Q: What does SevenNet-0 (machine-learned potential) give for Fe₂Cu₃Ge (space group P6₃/mmc)?
A: The K0 is 139 GPa.

Q: What does PBEsol give for Mn₃CuPtNi₇ (space group Pmmm)?
A: The formation energy per atom is -0.10 eV atom⁻¹.

Q: What does MACE-MPA-0 (machine-learned potential) give for V2CoGa (space group Ama2) (remark: without LO-TO splitting)?
A: The highest Γ-point phonon frequency is 233 cm⁻¹.

Q: What does TASK give for NaTiSe4 (space group P21/c)?
A: The calculated band-gap energy is 1.35 eV.

Q: What does PET-OMat-S (machine-learned potential) give for Nb₂Ru (space group P3̄m1)?
A: The elastic modulus C44 is 96.17 GPa, the Hill-averaged Poisson ratio is 0.326, the longitudinal wave velocity of the polycrystalline aggregate is 5.815 km/s, the polycrystalline transverse sound velocity is 2.958 km/s and the ΘD (elastic) is 386.1 K.

Task: estimate the r2SCAN result for Sr₂Cr₂O₅ (space group Pmmm) (moments aligned ferromagnetically) (remark: doubtful: the run may have ended in a false, metastable or unconverged electronic or spin state).
Answer: unit-cell parameter a 3.781 Å, unit-cell parameter b 3.945 Å, lattice parameter c 7.673 Å, density 5.212 g/cm³ and average nearest-neighbor distance 2.052 Å

Task: estimate the r2SCAN result for zirconium(IV) nitride (space group R3̄m).
Answer: formation energy per atom -1.81 eV atom⁻¹

Q: What does BEEF-vdW give for Nb₅MnIr₄ (space group P4/mmm)?
A: The density of electronic states g(E) within roughly 0.2 eV on either side of the Fermi level is 0.790 states/eV per atom.

Task: estimate the r2SCAN result for fluorite calcium fluoride (+0.5% axial strain in the [111] direction).
Answer: hole effective mass (harmonic mean over directions) 2.003 m_0, strain energy 0.098 meV per atom and uniaxial stress (+ tensile, − compressive) 0.463 GPa

Task: estimate the r2SCAN result for ReFe₂Al (space group F4̄3m).
Answer: K0 192 GPa

Q: What does r2SCAN give for IrSi₂ (space group Fm3̄m)?
A: The mean atomic volume is 15.3 Å^3/atom.

Task: estimate the WC result for Ba₂IrPtO₆ (space group P3̄m1).
Answer: density of electronic states g(E) within roughly 0.2 eV on either side of the Fermi level 0.862 states/eV per atom